First-principles data

[LDA] trilithium tantalate (Li3TaO4) in P2/c, monoclinic, neutral missing lithium atom (v_Li) (site 1 of 6), 48-atom supercell, referenced to the pure elements (remark: doubtful: it includes the strain energy of another functional's geometry): formation energy = 5.4 eV
[BEEF-vdW] Zr4PN2 in Cmcm, neutral P vacancy, 28-atom cell, from the pure elements (remark: doubtful: it includes the strain energy of another functional's geometry): formation energy = 3.1 eV
[LDA] PtTiNb2S8 in P3m1, trigonal, neutral missing niobium atom (v_Nb) (site 1 of 2), 36-atom supercell, referenced to the pure elements (remark: doubtful: it includes the strain energy of another functional's geometry): formation energy = 5.4 eV
[HSE06] Cd6HgSe7 in R3m, rhombohedral, neutral missing selenium atom (v_Se) (site 4 of 7), 42-atom supercell, referenced to the pure elements (remark: doubtful: it includes the strain energy of another functional's geometry): formation energy = 3.1 eV
[r²SCAN] Ag2CdI4 in I-42m, neutral I vacancy, 35-atom cell, from the pure elements: formation energy = 3.1 eV
[MACE-MPA-0 (machine-learned potential)] Hf6PtIn2 in P-62m, hexagonal, neutral antisite platinum on the indium sublattice (Pt_In), 27-atom supercell, referenced to the pure elements: formation energy = -1.7 eV
[PBEsol+SOC] Pb3Sn2Se4Te in Cm, monoclinic, neutral missing lead atom (v_Pb) (site 3 of 3), 30-atom supercell, referenced to the pure elements (remark: doubtful: it includes the strain energy of another functional's geometry): formation energy = 1.5 eV
[r2SCAN+SOC] GaBPSb in Cm, monoclinic, neutral missing antimony atom (v_Sb) (site 2 of 3), 24-atom supercell, referenced to the pure elements (remark: doubtful: it includes the strain energy of another functional's geometry): formation energy = 1.8 eV
[r2SCAN+D3(BJ)-ATM] HfZrGe2 in R-3m, neutral Hf vacancy, 52-atom cell, from the pure elements: formation energy = 4.5 eV
[PBEsol] In5P4Sb in Cm, monoclinic, neutral antisite antimony on the indium sublattice (Sb_In) (site 4 of 5), 30-atom supercell, referenced to the pure elements: formation energy = 1.8 eV
[r2SCAN+rVV10] InGa2TeSe2 in P1, triclinic, neutral missing tellurium atom (v_Te) (next to 3 Ga), 36-atom supercell, referenced to the pure elements: formation energy = 2.3 eV
[r²SCAN] La2Rh3AlSi4 in P-4m2, tetragonal, neutral missing rhodium atom (v_Rh) (5-fold site), 30-atom supercell, referenced to the pure elements: formation energy = 2.3 eV
[r2SCAN+D3(BJ)] TaMo4S10 in Cm, monoclinic, neutral missing sulfur atom (v_S) (site 7 of 10), 30-atom supercell, referenced to the pure elements: formation energy = 3.3 eV
[HSE06] Ga3Al5P4As4 in R3m, rhombohedral, neutral missing aluminum atom (v_Al) (site 3 of 5), 48-atom supercell, referenced to the pure elements (remark: doubtful: it includes the strain energy of another functional's geometry): formation energy = 5.6 eV
[r²SCAN] Li3HTeO4 in P2_1/m, monoclinic, neutral antisite lithium on the tellurium sublattice (Li_Te), 36-atom supercell, referenced to the pure elements (remark: doubtful: it includes the strain energy of another functional's geometry): formation energy = 4.9 eV
[PET-OMat-S+D3(BJ) (machine-learned potential)] HfTiS4 in P2_1/m, monoclinic, neutral sulfur self-interstitial (S_i), 36-atom supercell, referenced to the pure elements: formation energy = 0.9 eV
[mBEEF] TiPtSi in P63mc, neutral Pt-on-Si antisite, 36-atom cell, from the pure elements (remark: doubtful: it includes the strain energy of another functional's geometry): formation energy = 0.5 eV
[r²SCAN] Mg3ZnIn2 in P4/mmm, tetragonal, neutral antisite magnesium on the indium sublattice (Mg_In), 24-atom supercell, referenced to the pure elements: formation energy = 0.1 eV
[r²SCAN] Fe3Pt2Ni3 in Pmmm, orthorhombic, neutral missing iron atom (v_Fe) (site 1 of 3), 32-atom supercell, referenced to the pure elements: formation energy = 1.6 eV
[PBEsol] OsO2Cl2, neutral antisite chlorine on the osmium sublattice (Cl_Os) in a sheet, 20-atom supercell, referenced to the pure elements (remark: doubtful): formation energy = 8.8 eV
[r²SCAN] Ga7P2As5 in I-4m2, tetragonal, neutral missing phosphorus atom (v_P), 28-atom supercell, referenced to the pure elements: formation energy = 3.4 eV
[r²SCAN] Ca2GaBi4 in I4/mmm, tetragonal, neutral antisite calcium on the bismuth sublattice (Ca_Bi), 28-atom supercell, referenced to the pure elements (remark: doubtful): formation energy = -0.4 eV
[PET-OMat-S (machine-learned potential)] Ni3Cu in C2/m, monoclinic, neutral missing nickel atom (v_Ni) (next to 4 Cu and 8 Ni), Cu-rich limit, 36-atom supercell: formation energy = 1.4 eV
[PBEsol] Cs2InF5 in P4/mmm, tetragonal, neutral missing indium atom (v_In), 32-atom supercell, referenced to the pure elements: formation energy = 12.9 eV
[r²SCAN] Hf2TaC2N in P3m1, trigonal, neutral antisite nitrogen on the carbon sublattice (N_C) (next to 3 Hf and 3 Ta), 54-atom supercell, referenced to the pure elements: formation energy = -1.0 eV
[r²SCAN] ScNi2Zn10 in P-1, triclinic, neutral missing zinc atom (v_Zn) (site 5 of 6), 26-atom supercell, referenced to the pure elements: formation energy = 1.1 eV
[HSE06] ZrTa3C4 in I4/mmm, tetragonal, neutral missing carbon atom (v_C) (next to 5 Ta and 1 Zr), 40-atom supercell, referenced to the pure elements (remark: doubtful: it includes the strain energy of another functional's geometry): formation energy = 0.5 eV
[HSE06] Sr2LuWO6 in C2/m, monoclinic, neutral oxygen self-interstitial (O_i), 30-atom supercell, referenced to the pure elements (remark: doubtful: it includes the strain energy of another functional's geometry): formation energy = -3.3 eV
[SG4] LaY2Cu2Al7 in C2/m, monoclinic, neutral antisite lanthanum on the aluminum sublattice (La_Al) (6-fold site), 36-atom supercell, referenced to the pure elements (remark: doubtful: it includes the strain energy of another functional's geometry): formation energy = 2.8 eV
[SevenNet-0 (machine-learned potential)] La9In3O2 in P-3m1, trigonal, neutral indium self-interstitial (In_i), 28-atom supercell, referenced to the pure elements: formation energy = 0.9 eV
[PET-OMAD-S (machine-learned potential)] Zr2WMo3 in R-3m, rhombohedral, neutral missing zirconium atom (v_Zr), 24-atom supercell, referenced to the pure elements: formation energy = 5.0 eV
[PBEsol] indium orthotantalate (InTaO4) in Pnc2, orthorhombic, neutral antisite tantalum on the indium sublattice (Ta_In), 24-atom supercell, referenced to the pure elements (remark: doubtful): formation energy = -0.9 eV